Calculated properties

Within r2SCAN with a full core hole, an O atom (neighbours Ga at 1.78 Å (which has 4 O), Zn at 2.02 Å (4 O), In at 2.18 Å (5 O); 2.22 Å from the defect) at an O vacancy (charge +2; the missing O was bonded to 2 In and 1 Ga; nearest metals In at 2.5 Å, In at 2.6 Å, Ga at 2.6 Å, Ga at 3.2 Å and Zn at 3.2 Å) in InGaZnO4 quenched into the amorphous state at 3 K ps⁻¹ (broadening of 1 eV, energy axis shifted so the ZnO peak matches experiment) (remark: such values missed their lab check; a learned potential made the glass) is found to have a leading-edge position of the O K-edge XAS at σ_abs = 0.25 Mb of 531.55 eV, a center of gravity of the O K-edge absorption from 528 to 548 eV of 538.45 eV, a X-ray absorption peak energy Ep (O K edge, 1st of 4 peaks) of 534.2 eV, an O K-edge XAS peak position (peak 2 of 4) of 536.7 eV, an O K-edge photoabsorption peak location (no. 3 of 4) of 538.4 eV and an O K-edge NEXAFS peak position (4th of 4) of 543.7 eV.